First-principles data

B diffusion along the Σ5 (210)[001] symmetric tilt grain boundary in fcc Cu
functional: r2SCAN meta-GGA
remark: this method missed its lab check
activation energy for migration of interstitial B along [001]: 1.02 eV